ωB97M-V//ωB97X-D3(BJ) predicts that the gas-phase dissociative ionization e⁻ + Mo(NtBu)2H → Mo(NtBu)2⁺ + H + 2 e⁻ (remark: not checked against measurements) has an Eth (thermochemical, 0 K) of 9.39 eV.
B2GP-PLYP-D3(BJ)//ωB97X-D3(BJ) gives dissociative electron capture by gaseous TiH₂Cl to give TiH₂⁻ and atomic chlorine (remark: not checked against measurements; a ground state's spin is unsure) an Eth (thermochemical, 0 K) of 4.20 eV.
PBE0-D3(BJ)//ωB97X-D3(BJ) gives the gas-phase dissociative electron attachment e⁻ + RhH(PF3)2 → Rh(PF3)2⁻ + H (remark: not checked against measurements) an Eth (thermochemical, 0 K) of 0.24 eV.
ωB97M-V//ωB97X-D3(BJ) predicts that the gas-phase dissociative electron attachment e⁻ + AlMe3(OH2) → AlMe2(OH2)⁻ (as loosely held pieces) + CH3 (remark: not checked against measurements) has an Eth (thermochemical, 0 K) of 2.92 eV.
B2GP-PLYP-D3(BJ)//ωB97X-D3(BJ) gives the gas-phase ion-pair formation e⁻ + Si(OH)3(OMe) → Si(OH)3⁺ + OCH3⁻ + e⁻ (remark: not checked against measurements) an Eth (thermochemical, 0 K) of 10.48 eV.
ωB97M-V//ωB97X-D3(BJ) predicts that dissociative electron capture by gaseous TaF(NH₂) to give Ta(NH₂)⁻ and atomic fluorine (remark: not checked against measurements; a ground state's spin is unsure) has an Eth (thermochemical, 0 K) of 6.38 eV.
B2GP-PLYP-D3(BJ)//ωB97X-D3(BJ) predicts that the gas-phase ion-pair formation e⁻ + CF3OH → CF3O⁻ + H⁺ + e⁻ (parent molecule: trifluoromethanol) (remark: not checked against measurements) has an Eth (thermochemical, 0 K) of 14.04 eV.
B2GP-PLYP-D3(BJ)//ωB97X-D3(BJ) predicts that the gas-phase electron-impact dissociative ionization AlF(NH₂) + e⁻ → NH₂⁺ + AlF + 2e⁻ (remark: not checked against measurements) has an Eth (thermochemical, 0 K) of 13.46 eV.
r2SCAN-D4//ωB97X-D3(BJ) gives the gas-phase dissociative ionization e⁻ + SiMe3(O2CH) → SiMe3⁺ + O2CH + 2 e⁻ (remark: not checked against measurements) an Eth (thermochemical, 0 K) of 11.24 eV.
ωB97M-V//ωB97X-D3(BJ) predicts that the gas-phase dissociative electron attachment e⁻ + AsCl2(SMe) → AsCl2 + SMe⁻ (remark: not checked against measurements) has an Eth (thermochemical, 0 K) of 0.66 eV.
CCSD(T)//ωB97X-D3(BJ) predicts that the gas-phase dissociative ionization e⁻ + SiMe2(OH) → SiMe2 + OH⁺ + 2 e⁻ (remark: not checked against measurements) has an Eth (thermochemical, 0 K) of 17.21 eV.
r2SCAN-D4//ωB97X-D3(BJ) gives the gas-phase dissociative electron attachment e⁻ + BMe(NH2)2 → BMe(NH2) + NH2⁻ (remark: not checked against measurements) an Eth (thermochemical, 0 K) of 4.59 eV.